Calculated properties

1. Ti2CrN3 (P-3m1), Mo substituting for Ti, 1 in 8: PBEsol ΔE_sub 3.04 eV
2. spinel CdIn2O4 (Fd-3m), neutral O vacancy, 28-atom cell, from the pure elements: SevenNet-l3i5 (machine-learned potential) energy of formation 3.95 eV
3. 3R-WS2 (R3m), sheet, 2 layers: PBEsol+D3(BJ)-ATM+SOC (remark: doubtful) E_vac − E_CBM 4.00 eV
4. β-Ge3N4 (P63/m): PBE+D3 formation energy from the elements -0.08 eV atom⁻¹; vs expt.: Ge3N4 (phase not stated): formation enthalpy = -63 kJ/mol
5. hexagonal diamond tin, (10-10) surface, 4.0 Å film, hydrogen-capped: PBEsol valence band maximum below the vacuum level 4.85 eV
6. lead sulfide (PbS), (001)-oriented film, about 12 Å thick, with Sn for the outermost Pb: r²SCAN+rVV10 E_vac − E_CBM 3.50 eV
7. monoclinic Al6P3Sb2As (Pm): PBE (remark: doubtful) harmonic mean of the directional hole effective masses 0.265 m0
8. tetragonal ordered Cd0.5Hg0.5I2 (P-4m2), neutral interstitial hydrogen (H_{i}), 24-atom cell, from the pure elements: PBE+D3(BJ) energy of formation 1.62 eV
9. monoclinic MgCd4ZnSe3S3 (Pm): LDA average electron effective mass 0.11 m0
10. hexagonal BaFe2Al9 (P6/mmm), cobalt dopant on an iron site (CoFe), 1 in 4: PBE (remark: doubtful) density of states within about 0.4 eV of the Fermi energy 0.447 states/eV per atom
11. rhombohedral InGaAsBi (R3m), neutral gallium monovacancy (VGa), 28-atom cell, from the pure elements: PBE energy of formation 1.52 eV
12. orthorhombic Li2MnFeO4 (Pmm2), magnesium dopant on a lithium site (MgLi) (site 2 of 2), 25% Mg: PBEsol cell parameter a 2.870 Å, length of lattice vector b 4.154 Å, cell parameter along the c axis 5.938 Å, average nearest-neighbor distance at the 6-coordinate dopant site 2.056 Å, per-atom volume change ΔV/V0 8.447 %
13. CsCl-type PdIn, iron dopant on an indium site (FeIn), 1 in 16: PBEsol cell parameter a 3.233 Å, average nearest-neighbor distance at the 8-coordinate dopant site 2.740 Å, per-atom volume change ΔV/V0 -1.344 %
14. orthorhombic NbPt2 (Immm), (010) surface, 6.0 Å film: PBE surface energy per unit area 2.66 J/m2
15. tetragonal ZrMoTe8 (P422): PBE formation energy from the elements -0.35 eV atom⁻¹
16. CuI (P3m1): PBE+D3(BJ) cell parameter a 4.078 Å, cell parameter along the c axis 21.24 Å